Simulation summary

Formula & Space group & Case & Method & Calculated smallest direct gap [eV] \\
\hline
Ba4As2O & I4mm & (100) surface, 5.1 Å film & HSE06 hybrid DFT & 1.173 \\
MgS2 & R-3m & - & HSE06@PBE & 2.123 \\
Rb2AgTaS4 & Fddd & - & TM & 2.645 \\
(0 1 0)-oriented orthorhombic MgCdS$_{2}$ surface & #33 & film thickness 8.1 Å & HSE12 & 3.966 \\